Relaxed structures from a DFT study of vanadium (V, which isn't a vacancy) on Zn's site in ZnO (P63mc)

They can include metastable forms and reference structures, such as a clean host or a free molecule. Learned potentials proposed many of the starting structures, and made any amorphous part.

A periodic cell (O150VZn149, charge +3), relaxed in r2SCAN:
300
Lattice="16.1778 0 0 -8.0889 14.0103 0 0 0 15.6339" pbc="T T T"
Zn 0.011 1.872 0.009
Zn 6.459 1.872 0.009
Zn -1.609 4.678 0.009
Zn 8.079 4.678 0.009
Zn 11.324 4.681 0.022
Zn 1.615 10.262 0.009
Zn 4.855 10.262 0.009
Zn -0.01 13.071 0.022
Zn 6.48 13.071 0.022
Zn 9.696 1.874 0.052
Zn 12.952 1.874 0.052
Zn 3.235 13.065 0.052
O 0.004 1.869 1.99
O 3.235 1.87 1.971
O 6.466 1.869 1.99
O 9.699 1.872 2.044
O 12.949 1.872 2.044
O -1.615 4.673 1.99
O 1.619 4.671 1.968
O 4.851 4.671 1.968
O 8.085 4.673 1.99
O 11.324 4.673 2.006
O -3.234 7.473 1.973
O 0.001 7.471 1.971
O 3.235 7.47 1.968
O 6.468 7.471 1.971
O 9.704 7.473 1.973
O -4.854 10.274 1.965
O -1.618 10.272 1.973
O 1.616 10.27 1.99
O 4.853 10.27 1.99
O 8.088 10.272 1.973
O -6.47 13.078 1.973
O -3.238 13.078 1.973
O -0.003 13.075 2.006
O 3.235 13.068 2.044
O 6.473 13.075 2.006
Zn 1.629 0.931 2.596
Zn 4.841 0.931 2.596
Zn 8.058 0.927 2.608
Zn 11.324 0.934 2.587
Zn 14.59 0.927 2.608
Zn 0.012 3.743 2.596
Zn 3.235 3.739 2.591
Zn 6.458 3.743 2.596
Zn 9.697 3.766 2.608
Zn 12.95 3.766 2.608
Zn -1.615 6.55 2.596
Zn 1.619 6.537 2.591
Zn 4.851 6.537 2.591
Zn 8.085 6.55 2.596
Zn 11.324 6.56 2.597
Zn -3.24 9.343 2.591
Zn -0.009 9.332 2.596
Zn 3.235 9.326 2.596
Zn 6.479 9.332 2.596
Zn 9.71 9.343 2.591
Zn -4.854 12.137 2.591
Zn -1.637 12.131 2.597
Zn 1.596 12.12 2.608
Zn 4.874 12.12 2.608
Zn 8.107 12.131 2.597
O 1.619 0.931 4.58
O 4.851 0.931 4.58
O 8.084 0.931 4.622
O 11.324 0.934 4.637
O 14.564 0.931 4.622
O 0.002 3.737 4.581
O 3.235 3.736 4.572
O 6.468 3.737 4.581
O 9.706 3.741 4.622
O 12.941 3.741 4.622
O -1.62 6.541 4.58
O 1.617 6.538 4.572
O 4.853 6.538 4.572
O 8.09 6.541 4.58
O 11.324 6.547 4.582
O -3.239 9.342 4.573
O -0.004 9.34 4.58
O 3.235 9.337 4.581
O 6.474 9.34 4.58
O 9.709 9.342 4.573
O -4.854 12.139 4.573
O -1.626 12.138 4.582
O 1.612 12.14 4.622
O 4.858 12.14 4.622
O 8.096 12.138 4.582
Zn 9.684 1.881 5.067
Zn 12.964 1.881 5.067
Zn 3.235 13.051 5.067
Zn 0.029 1.881 5.196
Zn 3.235 1.874 5.193
Zn 6.441 1.881 5.196
Zn -1.592 4.689 5.196
Zn 1.626 4.675 5.196
Zn 4.843 4.675 5.196
Zn 8.062 4.689 5.196
Zn 11.324 4.705 5.196
Zn -3.232 7.483 5.197
Zn 0.004 7.469 5.192
Zn 3.235 7.461 5.196
Zn 6.465 7.469 5.192
Zn 9.702 7.483 5.197
Zn 1.614 10.242 5.196
Zn 4.856 10.242 5.196
Zn -4.854 10.274 5.197
Zn -1.626 10.266 5.197
Zn 8.096 10.266 5.197
Zn -6.46 13.074 5.197
Zn -3.248 13.074 5.197
Zn -0.031 13.059 5.196
Zn 6.501 13.059 5.196
O -0.019 1.878 7.184
O 3.235 1.877 7.175
O 6.489 1.878 7.184
O -1.619 4.649 7.184
O 8.089 4.649 7.184
O 1.617 4.67 7.178
O 4.853 4.67 7.178
O 11.324 4.658 7.187
O -3.23 7.464 7.179
O 0.007 7.468 7.175
O 3.235 7.472 7.178
O 6.463 7.468 7.175
O 9.7 7.464 7.179
O -4.854 10.274 7.179
O -1.609 10.273 7.179
O 1.635 10.285 7.184
O 4.835 10.285 7.184
O 8.079 10.273 7.179
O -6.475 13.086 7.179
O -3.233 13.086 7.179
O 0.01 13.082 7.187
O 6.461 13.082 7.187
O 9.897 1.758 7.284
O 12.75 1.758 7.284
O 3.235 13.297 7.284
Zn 1.634 0.939 7.806
Zn 4.836 0.939 7.806
V 11.324 0.934 7.834
Zn 0.022 3.749 7.827
Zn 3.235 3.743 7.811
Zn 6.448 3.749 7.827
Zn 1.623 6.535 7.811
Zn 4.847 6.535 7.811
Zn -1.606 6.55 7.806
Zn 8.076 6.551 7.806
Zn 11.324 6.576 7.812
Zn -3.237 9.341 7.804
Zn -0.005 9.323 7.806
Zn 3.235 9.314 7.827
Zn 6.475 9.323 7.806
Zn 9.707 9.341 7.804
Zn -4.854 12.141 7.804
Zn -1.651 12.123 7.812
Zn 8.121 12.123 7.812
Zn 7.971 0.876 7.86
Zn 14.677 0.876 7.86
Zn 9.697 3.867 7.86
Zn 12.95 3.866 7.86
Zn 1.509 12.07 7.86
Zn 4.961 12.07 7.86
O 11.324 0.934 9.567
O 1.611 0.932 9.78
O 4.859 0.932 9.78
O 8.105 0.93 9.796
O 14.543 0.93 9.796
O -0.011 3.73 9.797
O 3.235 3.734 9.786
O 6.481 3.73 9.797
O 9.718 3.724 9.796
O 12.929 3.724 9.796
O -1.623 6.533 9.78
O 1.615 6.539 9.786
O 4.855 6.539 9.786
O 8.093 6.533 9.78
O 11.324 6.526 9.784
O -3.235 9.34 9.779
O 0.001 9.347 9.78
O 6.469 9.347 9.78
O 9.705 9.34 9.779
O 3.235 9.352 9.797
O -4.854 12.144 9.779
O -1.608 12.148 9.784
O 8.078 12.148 9.784
O 1.622 12.159 9.796
O 4.848 12.159 9.796
Zn 0.028 1.874 10.444
Zn 3.235 1.867 10.418
Zn 6.442 1.874 10.444
Zn -1.599 4.692 10.444
Zn 1.622 4.673 10.422
Zn 4.848 4.673 10.422
Zn 8.069 4.692 10.444
Zn -3.237 7.479 10.42
Zn -0.002 7.473 10.418
Zn 3.235 7.466 10.422
Zn 6.472 7.473 10.418
Zn 9.707 7.479 10.42
Zn 1.608 10.246 10.444
Zn 4.862 10.246 10.444
Zn -4.854 10.274 10.413
Zn -1.625 10.271 10.42
Zn 8.095 10.271 10.42
Zn -6.466 13.072 10.42
Zn -3.242 13.072 10.42
Zn 9.591 1.934 10.509
Zn 13.057 1.934 10.509
Zn 11.324 4.696 10.469
Zn 3.235 12.943 10.509
Zn -0.023 13.063 10.469
Zn 6.493 13.063 10.469
O -0.015 1.864 12.406
O 3.235 1.865 12.389
O 6.485 1.864 12.406
O 9.724 1.858 12.419
O 12.924 1.858 12.419
O -1.63 4.659 12.406
O 1.613 4.668 12.393
O 4.857 4.667 12.393
O 8.1 4.659 12.406
O 11.324 4.659 12.422
O -3.237 7.467 12.391
O -0.003 7.474 12.389
O 3.235 7.477 12.393
O 6.473 7.474 12.389
O 9.707 7.467 12.391
O -4.854 10.274 12.386
O -1.614 10.278 12.391
O 1.621 10.289 12.406
O 4.849 10.289 12.406
O 8.084 10.278 12.391
O -6.477 13.078 12.391
O -3.231 13.078 12.391
O 0.009 13.082 12.422
O 3.235 13.097 12.419
O 6.461 13.082 12.422
Zn 1.621 0.933 13.03
Zn 4.849 0.933 13.03
Zn 0.004 3.739 13.039
Zn 3.235 3.736 13.022
Zn 6.466 3.739 13.039
Zn -1.618 6.542 13.03
Zn 1.617 6.538 13.022
Zn 4.853 6.538 13.022
Zn 8.088 6.542 13.03
Zn 11.324 6.549 13.039
Zn -3.237 9.341 13.019
Zn -0.004 9.338 13.03
Zn 3.235 9.335 13.039
Zn 6.474 9.338 13.03
Zn 9.707 9.341 13.019
Zn -4.854 12.141 13.019
Zn -1.628 12.137 13.039
Zn 8.098 12.137 13.039
Zn 8.078 0.929 13.077
Zn 11.324 0.934 13.112
Zn 14.569 0.929 13.077
Zn 9.705 3.747 13.077
Zn 12.942 3.747 13.077
Zn 1.608 12.136 13.077
Zn 4.862 12.136 13.077
O 1.615 0.934 15.003
O 4.855 0.934 15.003
O 8.095 0.936 15.041
O 14.552 0.936 15.041
O -0.004 3.734 15.011
O 3.235 3.735 14.996
O 6.474 3.734 15.011
O 9.708 3.729 15.041
O 12.939 3.729 15.041
O -1.619 6.536 15.003
O 1.616 6.539 14.996
O 4.854 6.539 14.996
O 8.089 6.536 15.003
O 11.324 6.534 15.011
O -3.236 9.34 14.994
O 0.001 9.342 15.003
O 3.235 9.344 15.01
O 6.469 9.342 15.003
O 9.705 9.34 14.994
O -4.854 12.143 14.994
O -1.615 12.144 15.011
O 1.622 12.148 15.041
O 4.848 12.148 15.041
O 8.085 12.144 15.011
O 11.324 0.934 15.073
Zn 3.235 1.87 15.626
Zn 1.622 4.673 15.624
Zn 4.848 4.673 15.624
Zn -3.234 7.477 15.628
Zn 0.001 7.471 15.626
Zn 3.235 7.467 15.624
Zn 6.469 7.471 15.626
Zn 9.704 7.477 15.628
Zn -4.854 10.274 15.62
Zn -1.622 10.27 15.628
Zn 8.092 10.27 15.628
Zn -6.466 13.075 15.628
Zn -3.242 13.075 15.628

A periodic cell (O150VZn149, charge +2, net moment 1 μB), relaxed in r2SCAN:
300
Lattice="16.1778 0 0 -8.0889 14.0103 0 0 0 15.6339" pbc="T T T"
Zn -0.004 1.871 0.003
Zn 3.235 1.873 0.012
Zn 6.474 1.871 0.003
Zn -3.234 7.465 0.007
Zn 9.704 7.465 0.007
Zn -4.854 10.266 0.042
Zn -1.614 10.272 0.016
Zn 8.084 10.272 0.016
Zn -6.477 13.079 0.04
Zn -3.231 13.079 0.04
Zn 0.005 13.078 0.004
Zn 6.465 13.078 0.004
O 0 1.869 1.985
O 3.235 1.869 1.995
O 6.47 1.869 1.985
O 9.707 1.868 1.971
O 12.941 1.868 1.971
O -1.619 4.669 1.973
O 1.616 4.672 1.974
O 4.854 4.672 1.974
O 8.089 4.669 1.973
O 11.324 4.669 1.972
O -3.236 7.471 1.989
O -0.001 7.472 1.974
O 3.235 7.473 1.968
O 6.471 7.472 1.974
O 9.705 7.471 1.989
O -4.854 10.27 2.029
O -1.619 10.274 1.999
O 1.618 10.276 1.973
O 4.852 10.276 1.973
O 8.089 10.274 1.999
O -6.472 13.077 2.027
O -3.236 13.077 2.027
O 0 13.077 1.985
O 3.235 13.078 1.971
O 6.47 13.077 1.986
Zn 8.095 0.939 2.597
Zn 11.324 0.936 2.594
Zn 14.552 0.939 2.597
Zn 1.613 0.952 2.61
Zn 4.857 0.952 2.61
Zn -0.002 3.743 2.597
Zn 6.471 3.743 2.597
Zn 9.707 3.735 2.595
Zn 12.941 3.735 2.595
Zn 3.235 3.75 2.598
Zn -1.612 6.532 2.598
Zn 1.62 6.54 2.595
Zn 4.85 6.54 2.595
Zn 8.082 6.532 2.598
Zn 11.324 6.528 2.599
Zn -3.223 9.326 2.614
Zn 0.011 9.334 2.598
Zn 3.235 9.338 2.594
Zn 6.458 9.334 2.598
Zn 9.693 9.326 2.614
Zn -4.854 12.141 2.613
Zn -1.601 12.139 2.61
Zn 1.624 12.141 2.597
Zn 4.845 12.141 2.597
Zn 8.071 12.139 2.61
O 1.618 0.937 4.61
O 4.851 0.937 4.61
O 8.089 0.937 4.58
O 11.324 0.935 4.575
O 14.559 0.937 4.58
O 0.002 3.739 4.58
O 3.235 3.744 4.581
O 6.468 3.739 4.58
O 9.705 3.737 4.576
O 12.942 3.737 4.576
O -1.615 6.538 4.581
O 1.619 6.541 4.576
O 4.851 6.541 4.576
O 8.085 6.538 4.581
O 11.324 6.535 4.583
O -3.236 9.338 4.619
O 0.004 9.339 4.582
O 3.235 9.341 4.575
O 6.466 9.339 4.582
O 9.706 9.338 4.619
O -4.854 12.135 4.641
O -1.618 12.143 4.611
O 1.618 12.142 4.58
O 4.852 12.142 4.58
O 8.087 12.143 4.611
Zn -4.854 10.248 5.137
Zn -6.49 13.089 5.136
Zn -3.218 13.089 5.136
Zn -0.017 1.882 5.2
Zn 3.235 1.895 5.203
Zn 6.487 1.882 5.2
Zn 9.712 1.872 5.2
Zn 12.936 1.872 5.2
Zn -1.62 4.668 5.199
Zn 1.615 4.679 5.202
Zn 4.854 4.679 5.202
Zn 8.09 4.668 5.199
Zn 11.324 4.661 5.201
Zn -3.233 7.446 5.202
Zn 9.703 7.446 5.202
Zn 0.005 7.468 5.202
Zn 3.235 7.474 5.202
Zn 6.465 7.468 5.202
Zn -1.597 10.264 5.201
Zn 1.625 10.274 5.201
Zn 4.845 10.274 5.201
Zn 8.067 10.264 5.201
Zn 0.02 13.087 5.197
Zn 3.235 13.081 5.199
Zn 6.45 13.087 5.197
O 0.005 1.852 7.186
O 3.235 1.867 7.189
O 6.465 1.852 7.186
O 9.705 1.868 7.181
O 12.942 1.868 7.181
O -1.622 4.667 7.181
O 1.613 4.669 7.183
O 4.857 4.669 7.183
O 8.091 4.667 7.181
O 11.324 4.669 7.182
O -3.249 7.481 7.188
O -0.009 7.477 7.183
O 3.235 7.477 7.182
O 6.479 7.477 7.183
O 9.719 7.481 7.188
O -1.632 10.287 7.189
O 1.612 10.284 7.182
O 4.857 10.284 7.182
O 8.102 10.287 7.189
O -6.326 13.031 7.234
O -3.382 13.03 7.234
O -0.024 13.085 7.184
O 3.235 13.082 7.18
O 6.493 13.085 7.184
O -4.854 10.402 7.286
Zn 8.101 0.946 7.823
Zn 11.324 0.939 7.813
Zn 14.546 0.946 7.823
Zn 1.615 1.012 7.844
Zn 4.855 1.012 7.844
Zn -0.006 3.743 7.811
Zn 6.475 3.743 7.811
Zn 9.709 3.734 7.814
Zn 12.939 3.734 7.814
Zn 3.235 3.764 7.814
Zn -1.615 6.527 7.812
Zn 1.617 6.543 7.808
Zn 4.853 6.543 7.808
Zn 8.085 6.527 7.812
Zn 11.324 6.518 7.826
Zn -3.169 9.292 7.846
Zn 0.016 9.335 7.812
Zn 3.235 9.345 7.807
Zn 6.454 9.335 7.812
Zn 9.638 9.292 7.846
V -4.854 12.131 7.801
Zn -1.56 12.119 7.835
Zn 1.623 12.149 7.809
Zn 4.847 12.149 7.809
Zn 8.03 12.119 7.835
O -4.854 12.119 9.625
O 1.63 0.917 9.797
O 4.84 0.917 9.797
O 8.079 0.93 9.795
O 11.324 0.933 9.789
O 14.568 0.93 9.795
O 0.004 3.729 9.786
O 3.235 3.729 9.789
O 6.465 3.729 9.786
O 9.704 3.736 9.789
O 12.943 3.736 9.79
O -1.62 6.541 9.787
O 1.616 6.539 9.785
O 4.854 6.539 9.785
O 8.089 6.541 9.787
O 11.324 6.544 9.798
O -3.239 9.348 9.798
O -0.008 9.345 9.786
O 3.235 9.344 9.784
O 6.477 9.345 9.786
O 9.709 9.348 9.798
O -1.637 12.14 9.786
O 1.609 12.144 9.784
O 4.86 12.144 9.784
O 8.107 12.14 9.786
Zn -0.006 1.875 10.436
Zn 6.475 1.875 10.436
Zn 9.707 1.868 10.422
Zn 12.94 1.868 10.422
Zn -1.616 4.668 10.419
Zn 1.617 4.676 10.421
Zn 4.853 4.676 10.421
Zn 8.085 4.668 10.419
Zn 11.324 4.664 10.423
Zn -3.23 7.453 10.439
Zn 0.003 7.471 10.421
Zn 3.235 7.474 10.415
Zn 6.467 7.471 10.421
Zn 9.7 7.453 10.439
Zn -1.604 10.267 10.45
Zn 1.62 10.274 10.42
Zn 4.849 10.274 10.42
Zn 8.073 10.267 10.45
Zn 0.009 13.079 10.433
Zn 3.235 13.075 10.417
Zn 6.461 13.079 10.433
Zn 3.235 1.885 10.452
Zn -4.854 10.196 10.475
Zn -6.517 13.097 10.464
Zn -3.191 13.097 10.464
O 0.009 1.859 12.404
O 3.235 1.86 12.414
O 6.461 1.859 12.404
O 9.702 1.865 12.396
O 12.945 1.865 12.396
O -1.616 4.67 12.394
O 1.618 4.667 12.395
O 4.852 4.667 12.395
O 8.086 4.67 12.394
O 11.324 4.673 12.397
O -3.239 7.482 12.407
O -0.004 7.476 12.395
O 3.235 7.473 12.39
O 6.474 7.476 12.395
O 9.709 7.482 12.407
O -4.854 10.29 12.408
O -1.626 10.279 12.412
O 1.613 10.276 12.393
O 4.857 10.276 12.393
O 8.096 10.279 12.412
O -6.453 13.064 12.401
O -3.255 13.064 12.401
O -0.014 13.072 12.401
O 3.235 13.074 12.392
O 6.483 13.072 12.401
Zn 8.09 0.934 13.033
Zn 11.324 0.933 13.023
Zn 14.558 0.934 13.033
Zn 0 3.736 13.028
Zn 3.235 3.742 13.034
Zn 6.47 3.736 13.028
Zn 9.705 3.735 13.024
Zn 12.942 3.735 13.024
Zn -1.616 6.536 13.03
Zn 1.618 6.539 13.021
Zn 4.852 6.539 13.021
Zn 8.086 6.536 13.03
Zn 11.324 6.534 13.037
Zn 0.004 9.338 13.034
Zn 3.235 9.341 13.02
Zn 6.466 9.338 13.034
Zn 1.618 12.142 13.027
Zn 4.852 12.142 13.027
Zn 1.618 0.935 13.054
Zn 4.852 0.935 13.054
Zn -3.232 9.337 13.059
Zn 9.701 9.337 13.059
Zn -4.854 12.14 13.092
Zn -1.617 12.141 13.056
Zn 8.087 12.141 13.056
O 1.619 0.925 15.025
O 4.85 0.925 15.025
O 8.085 0.932 15.008
O 11.324 0.933 14.998
O 14.562 0.932 15.008
O 0.001 3.733 15.004
O 3.235 3.732 15.009
O 6.469 3.733 15.004
O 9.705 3.736 15
O 12.942 3.736 15
O -1.62 6.54 15.005
O 1.617 6.538 14.998
O 4.853 6.538 14.998
O 8.09 6.54 15.005
O 11.324 6.541 15.012
O -3.241 9.345 15.029
O -0.005 9.343 15.01
O 3.235 9.342 14.997
O 6.475 9.343 15.01
O 9.711 9.345 15.029
O -1.626 12.144 15.027
O 1.614 12.143 15.003
O 4.855 12.143 15.003
O 8.096 12.144 15.027
O -4.854 12.14 15.055
Zn 9.708 1.869 15.625
Zn 12.939 1.869 15.625
Zn -1.619 4.669 15.627
Zn 1.616 4.674 15.628
Zn 4.854 4.674 15.628
Zn 8.089 4.669 15.627
Zn 11.324 4.666 15.627
Zn 0.002 7.47 15.629
Zn 3.235 7.473 15.623
Zn 6.468 7.47 15.629
Zn 1.62 10.274 15.628
Zn 4.85 10.274 15.628
Zn 3.235 13.077 15.626

A periodic cell (O150VZn149, charge +1, net moment 2 μB), relaxed in r2SCAN:
300
Lattice="16.1778 0 0 -8.0889 14.0103 0 0 0 15.6339" pbc="T T T"
Zn -0.028 1.896 0.011
Zn 3.262 1.895 0.01
Zn 1.617 4.682 0.004
Zn -4.844 10.237 0.011
Zn 8.078 10.237 0.01
Zn -1.608 10.269 0.004
Zn 4.843 10.269 0.004
Zn -3.199 13.087 0.011
Zn 6.433 13.087 0.011
O -6.472 13.076 1.893
O 0.003 1.86 1.977
O 3.231 1.86 1.977
O 6.467 1.866 1.974
O 9.706 1.867 1.972
O 12.945 1.866 1.974
O -1.616 4.667 1.974
O 1.617 4.666 1.978
O 4.85 4.667 1.974
O 8.087 4.671 1.972
O 11.325 4.671 1.972
O -3.238 7.476 1.974
O -0.001 7.472 1.975
O 3.235 7.472 1.975
O 6.472 7.476 1.974
O 9.706 7.477 1.974
O -4.859 10.282 1.977
O -1.622 10.277 1.978
O 1.617 10.275 1.975
O 4.857 10.277 1.978
O 8.094 10.282 1.977
O -3.246 13.077 1.977
O -0.004 13.076 1.974
O 3.239 13.076 1.974
O 6.48 13.077 1.977
Zn 4.859 0.938 2.619
Zn 8.09 0.935 2.604
Zn 11.322 0.935 2.604
Zn 14.553 0.938 2.619
Zn 1.617 0.953 2.627
Zn -0.002 3.74 2.612
Zn 3.236 3.74 2.612
Zn 6.472 3.737 2.604
Zn 9.706 3.736 2.601
Zn 12.94 3.737 2.604
Zn -1.619 6.538 2.603
Zn 1.617 6.539 2.605
Zn 4.853 6.538 2.603
Zn 8.088 6.536 2.604
Zn 11.324 6.536 2.604
Zn -3.234 9.337 2.612
Zn 0 9.34 2.605
Zn 3.234 9.34 2.605
Zn 6.468 9.337 2.612
Zn 9.706 9.333 2.619
Zn -4.837 12.133 2.628
Zn -1.614 12.142 2.612
Zn 1.617 12.143 2.603
Zn 4.849 12.142 2.612
Zn 8.072 12.133 2.627
O 1.617 0.922 4.584
O 4.848 0.932 4.59
O 8.086 0.934 4.58
O 11.326 0.934 4.58
O 14.564 0.932 4.59
O 0.001 3.729 4.586
O 3.233 3.729 4.586
O 6.469 3.735 4.58
O 9.706 3.736 4.578
O 12.943 3.735 4.58
O -1.62 6.538 4.58
O 1.617 6.536 4.581
O 4.854 6.538 4.58
O 8.089 6.54 4.58
O 11.323 6.54 4.58
O -3.241 9.345 4.586
O -0.002 9.341 4.581
O 3.237 9.341 4.581
O 6.475 9.345 4.586
O 9.706 9.345 4.59
O -4.864 12.148 4.584
O -1.625 12.144 4.586
O 1.617 12.144 4.58
O 4.859 12.144 4.586
O 8.099 12.148 4.584
Zn -0.001 1.868 5.225
Zn 3.235 1.868 5.226
Zn 6.472 1.869 5.213
Zn 9.706 1.868 5.207
Zn 12.94 1.869 5.213
Zn -1.619 4.67 5.21
Zn 1.617 4.671 5.214
Zn 4.853 4.67 5.21
Zn 8.088 4.67 5.207
Zn 11.324 4.67 5.207
Zn -3.236 7.472 5.21
Zn -0.001 7.472 5.208
Zn 3.235 7.472 5.208
Zn 6.471 7.472 5.21
Zn 9.706 7.471 5.213
Zn -4.854 10.275 5.226
Zn -1.618 10.274 5.214
Zn 1.617 10.275 5.208
Zn 4.852 10.274 5.214
Zn 8.089 10.275 5.226
Zn -6.472 13.076 5.249
Zn -3.237 13.077 5.225
Zn 0 13.077 5.21
Zn 3.235 13.077 5.21
Zn 6.471 13.077 5.225
O 0.004 1.864 7.201
O 3.231 1.864 7.201
O 6.468 1.867 7.19
O 9.706 1.868 7.184
O 12.944 1.867 7.19
O -1.618 4.669 7.187
O 1.617 4.669 7.19
O 4.852 4.669 7.187
O 8.088 4.67 7.184
O 11.324 4.67 7.184
O -3.237 7.474 7.187
O -0.001 7.472 7.185
O 3.235 7.472 7.185
O 6.471 7.474 7.187
O 9.706 7.475 7.19
O -4.855 10.28 7.201
O -1.62 10.275 7.19
O 1.617 10.275 7.185
O 4.854 10.275 7.19
O 8.089 10.28 7.201
O -6.472 13.076 7.218
O -3.242 13.075 7.201
O -0.002 13.076 7.187
O 3.236 13.076 7.187
O 6.476 13.075 7.201
Zn 1.617 0.936 7.843
Zn 4.855 0.935 7.823
Zn 8.09 0.935 7.813
Zn 11.322 0.935 7.813
Zn 14.557 0.935 7.823
Zn -0.001 3.739 7.818
Zn 3.236 3.739 7.818
Zn 6.472 3.737 7.813
Zn 9.706 3.736 7.811
Zn 12.94 3.737 7.813
Zn -1.618 6.538 7.812
Zn 1.617 6.54 7.812
Zn 4.852 6.538 7.812
Zn 8.088 6.537 7.813
Zn 11.324 6.537 7.813
Zn -3.234 9.339 7.818
Zn 0.001 9.34 7.812
Zn 3.234 9.34 7.812
Zn 6.469 9.338 7.818
Zn 9.706 9.338 7.823
Zn -4.852 12.141 7.843
Zn -1.616 12.142 7.818
Zn 1.617 12.142 7.812
Zn 4.85 12.142 7.818
Zn 8.086 12.141 7.843
O 1.617 0.932 9.826
O 4.853 0.934 9.804
O 8.089 0.934 9.792
O 11.323 0.934 9.792
O 14.559 0.934 9.804
O -0.001 3.736 9.798
O 3.235 3.736 9.798
O 6.471 3.737 9.792
O 9.706 3.736 9.79
O 12.941 3.737 9.792
O -1.618 6.539 9.791
O 1.617 6.539 9.791
O 4.852 6.539 9.791
O 8.088 6.538 9.792
O 11.324 6.538 9.792
O -3.236 9.34 9.798
O 0 9.34 9.791
O 3.234 9.34 9.791
O 6.47 9.34 9.798
O 9.706 9.34 9.804
O -4.856 12.144 9.826
O -1.618 12.143 9.798
O 1.617 12.142 9.791
O 4.852 12.143 9.798
O 8.09 12.144 9.827
Zn -0.008 1.875 10.425
Zn 3.242 1.875 10.425
Zn 6.477 1.872 10.418
Zn 9.706 1.87 10.416
Zn 12.935 1.872 10.418
Zn -1.622 4.673 10.417
Zn 1.617 4.675 10.417
Zn 4.856 4.673 10.417
Zn 8.09 4.669 10.416
Zn 11.322 4.669 10.416
Zn -3.235 7.468 10.417
Zn 0 7.473 10.416
Zn 3.234 7.473 10.416
Zn 6.47 7.468 10.417
Zn 9.706 7.465 10.418
Zn -4.851 10.264 10.425
Zn -1.614 10.272 10.417
Zn 1.617 10.274 10.416
Zn 4.849 10.272 10.417
Zn 8.086 10.264 10.425
Zn -6.472 13.076 10.446
Zn -3.226 13.079 10.425
Zn 0.003 13.078 10.417
Zn 3.231 13.078 10.417
Zn 6.461 13.079 10.425
O -0.003 1.871 12.414
O 3.238 1.871 12.414
O 6.473 1.869 12.399
O 9.706 1.869 12.396
O 12.939 1.869 12.399
O -1.621 4.671 12.397
O 1.617 4.672 12.398
O 4.855 4.671 12.397
O 8.089 4.67 12.396
O 11.323 4.67 12.396
O -3.237 7.47 12.397
O -0.001 7.472 12.396
O 3.235 7.472 12.396
O 6.471 7.47 12.397
O 9.706 7.47 12.399
O -4.853 10.27 12.414
O -1.617 10.274 12.398
O 1.617 10.275 12.396
O 4.851 10.274 12.398
O 8.087 10.27 12.414
O -3.232 13.077 12.414
O 0.001 13.078 12.397
O 3.233 13.078 12.397
O 6.466 13.077 12.414
O -6.472 13.076 12.455
Zn 4.864 0.941 13.024
Zn 8.092 0.935 13.023
Zn 11.32 0.935 13.023
Zn 14.548 0.941 13.024
Zn 1.617 0.96 12.995
Zn 6.474 3.739 13.023
Zn 9.706 3.736 13.023
Zn 12.938 3.739 13.023
Zn -0.003 3.751 13.021
Zn 3.237 3.751 13.021
Zn -1.617 6.539 13.021
Zn 1.617 6.543 13.022
Zn 4.851 6.539 13.021
Zn 8.087 6.534 13.023
Zn 11.325 6.534 13.023
Zn -3.225 9.331 13.021
Zn 0.003 9.338 13.022
Zn 3.231 9.338 13.022
Zn 6.459 9.331 13.021
Zn 9.706 9.327 13.024
Zn -4.832 12.13 12.995
Zn -1.604 12.137 13.021
Zn 1.617 12.141 13.021
Zn 4.838 12.137 13.021
Zn 8.066 12.13 12.995
O 1.617 0.888 15.03
O 4.845 0.93 15.008
O 8.086 0.931 15.003
O 11.326 0.931 15.003
O 14.567 0.93 15.008
O 0.006 3.733 15.003
O 3.228 3.733 15.003
O 6.467 3.736 15.003
O 9.706 3.736 15.002
O 12.945 3.736 15.003
O -1.616 6.539 15.001
O 1.617 6.539 15.001
O 4.851 6.539 15.001
O 8.087 6.542 15.003
O 11.325 6.542 15.003
O -3.235 9.347 15.003
O 0 9.34 15.001
O 3.234 9.34 15.001
O 6.469 9.347 15.003
O 9.706 9.35 15.008
O -1.624 12.138 15.003
O 1.617 12.14 15.001
O 4.858 12.138 15.003
O -4.894 12.166 15.03
O 8.128 12.166 15.03
Zn 6.477 1.872 15.632
Zn 9.706 1.868 15.629
Zn 12.935 1.872 15.632
Zn -1.62 4.675 15.631
Zn 4.854 4.675 15.631
Zn 8.088 4.67 15.629
Zn 11.324 4.67 15.629
Zn -3.233 7.468 15.631
Zn 0.001 7.473 15.632
Zn 3.233 7.473 15.632
Zn 6.467 7.469 15.631
Zn 9.706 7.465 15.632
Zn 1.617 10.272 15.632
V -6.472 13.076 15.599
Zn 0.004 13.075 15.631
Zn 3.23 13.075 15.631
